Calculated properties

formula; symmetry; functional; nearest-neighbour spacing d(Mg–Mg) [Å]; nearest-neighbour Mg–Sn distance [Å]
Mg15Sn; P-6m2; r²SCAN; 3.15; 3.17